Compound	Space group	Method	Remark	Energy of mixing from LaTlSe2 and YTlSe2 in the R-3m structure [meV/atom]
La2YTl3Se6	C2/m	rVV10	doubtful: it includes the strain energy of another functional's geometry	4.217